Simulation summary

Calculations on Ti$_{6}$CN$_{5}$ (C2/m) (+1.5% biaxial strain parallel to (100)) with GFN1-xTB (tight binding) yield a strain energy E$_{s}$ of 5.552 meV per atom and a mean in-plane stress (negative in compression) of 5.909 GPa.

Calculations on In$_{2}$Ga$_{3}$AlAs$_{6}$ (Cm) (+0.5% biaxial strain parallel to (001)) with MACE-MPA-0 (machine-learned potential) yield a strain energy E$_{s}$ of 0.374 meV per atom and a mean in-plane stress (negative in compression) of 0.458 GPa.

With DFT-PBEsol, we obtain for spinel ZnIn$_{2}$O$_{4}$ (+2% uniaxial deformation along [110]) a strain energy E$_{s}$ of 2.425 meV per atom and a uniaxial stress σ (positive in tension) of 3.208 GPa.

Calculations on CoNi4Al5 (P4/mmm) (+1% uniaxial strain along [100], other dimensions held) with EAM (force field) yield a strain energy E$_{s}$ of 0.710 meV per atom and a uniaxial stress σ (positive in tension) of 1.976 GPa.

Calculations on HfZr$_{3}$O$_{8}$ (P$\bar{4}$m2) (-2.4% biaxial strain in (001), no Poisson relaxation) with DFT-PBE yield a strain energy E$_{s}$ of 24.64 meV per atom and a mean in-plane stress (negative in compression) of -15.23 GPa.

Calculations on LiInSn2O6 (Pmm2) (-0.5% biaxial strain in the (001) plane) with DFT-PBEsol yield a strain energy E$_{s}$ of 0.579 meV per atom and a mean in-plane stress (negative in compression) of -1.108 GPa.

With PET-OMAD-S (machine-learned potential), we obtain for K2SbNbO6 (P4/mmm) (-1.6% biaxial strain in the (001) plane) a strain energy E$_{s}$ of 8.620 meV per atom and a mean in-plane stress (negative in compression) of -7.084 GPa.

Calculations on HfGeSi$_{4}$N$_{8}$ (Pm) (-1.2% biaxial strain parallel to (001)) with DFT-PBEsol yield a strain energy E$_{s}$ of 3.705 meV per atom and a mean in-plane stress (negative in compression) of -4.288 GPa.

Calculations on Si$_{2}$GeO$_{6}$ (C222) (-1% uniaxial deformation along [100]) with rigid-ion Morse (force field) yield a strain energy E$_{s}$ of 0.557 meV per atom and a uniaxial stress σ (positive in tension) of -1.194 GPa.

With r²SCAN+D3(BJ), we obtain for Ga2TeSe (P3m1) (-0.8% biaxial strain in the (0001) plane) a strain energy E$_{s}$ of 1.271 meV per atom and a mean in-plane stress (negative in compression) of -0.890 GPa.

With PET-OMAD-S (machine-learned potential), we obtain for tetragonal K2SnCl6 (P4/mnc) (+1.2% biaxial strain in the (001) plane) a strain energy E$_{s}$ of 0.399 meV per atom and a mean in-plane stress (negative in compression) of 0.187 GPa.

With PET-OMAD-S+D3(BJ) (machine-learned potential), we obtain for Cs$_{2}$SnI$_{6}$ (Fm$\bar{3}$m) (-1% uniaxial deformation along [001]) a strain energy E$_{s}$ of 0.170 meV per atom and a uniaxial stress σ (positive in tension) of -0.145 GPa.

Calculations on delta′-LiAl3 (Pm-3m) (+0.75% uniaxial strain along [111]) with CHGNet 0.3.0 (machine-learned potential) yield a strain energy E$_{s}$ of 0.152 meV per atom and a uniaxial stress σ (positive in tension) of 0.406 GPa.

With DFT-PBEsol, we obtain for a 2D sheet of BiSbTe$_{3}$ (under an in-plane biaxial strain of +1%) a strain energy E$_{s}$ of 1.431 meV per atom and an average in-plane stress (tensile positive) of 0.715 N/m.

With DFT-PBEsol, we obtain for In$_{2}$GeSiO$_{7}$ (Cm) (-3% axial strain along [100] at fixed cross-section) (remark: doubtful) a strain energy E$_{s}$ of 6.673 meV per atom.

With SevenNet-0 (machine-learned potential), we obtain for BaSrHfZrO$_{6}$ (P4/nmm) (+3% shear deformation between [001] and [110]) a strain energy E$_{s}$ of -3.779 meV per atom and a τ of 2.323 GPa.